When MgZn5Ge3O12 in P1, no. 1 is calculated with PBEsol+D3(BJ), the me* is 0.30 m_e.

When ordered MgGa2Sn0.5Ge0.5N4 in Amm2, no. 38 is calculated with TASK, the me* is 0.21 m_e.

We ran LDA on ordered In0.2Ga0.2Al0.6P in R3m, no. 160 and found that its me* is 0.35 m_e.

We ran PBEsol on LaBS3 in P21/m and found that its me* is 0.74 m_e.

When InAl5Se5S in Cm, no. 8 is calculated with r²SCAN+D3(BJ) (remark: doubtful), the me* is 0.46 m_e.

When Mg2MnI6 in P-31m is calculated with rVV10 (remark: doubtful), the me* is 1.83 m_e.

When ordered Sn0.75Si0.25O2 in Immm, no. 71 is calculated with HSE06, the me* is 0.26 m_e.

When SrAg2GeS4 in I222 is calculated with PBEsol (remark: doubtful: the gap is so narrow that the bands may be inverted), the me* is 0.24 m_e.

We ran HSE06+D3(BJ) on an ultrathin sheet of Sb2S3 in P2_1/m, no. 11 (2 layers thick) and found that its me* is 0.25 m_e.

When RbKNaCuF6 in F-43m is calculated with vdW-DF2, the me* is 1.93 m_e.

We ran PBEsol on Na2Li2TaNb3Te8 in Cm (remark: doubtful) and found that its me* is 0.46 m_e.

We ran rVV10 on an ultrathin sheet of MgAl2Se4 in R-3m, no. 166 (2 layers thick) and found that its me* is 0.15 m_e.

When an ultrathin sheet of TeAsCl in P3m1, no. 156 (number of layers: 1) is calculated with LDA, the me* is 0.15 m_e.

When ordered AgGaS0.5Se1.5 in C2, no. 5 is calculated with PBEsol, the me* is 0.07 m_e.

When an ultrathin sheet of LaH2I in R-3m, no. 166 (2 layers thick) is calculated with MGGAC, the me* is 1.30 m_e.

When ReSeTe in P-1 is calculated with MS-B86bl, the me* is 1.62 m_e.